Calculated properties

With HSE06 ΔSCF on r²SCAN+rVV10 geometries, we obtain for a surface Zr atom (bonded to 6 O, and to N of the adsorbate; 1.1 Å below the adsorbate-free surface's top heavy atom) beside intact adsorbed Hf(NMe2)4 on hydroxylated monoclinic ZrO2(-111), with 4.5 bridging OH per nm² (coverage 0.75 per nm²) (remark: its lab check passed, but had no case like this; its calibration, in a metal, may not carry over; a bond of the surface opens; less sure for a transition metal in a compound) a binding energy Eb of the zirconium 3d5/2 level with respect to the vacuum level of the surface without adsorbates (calibrated to one measured line) of 186.40 eV.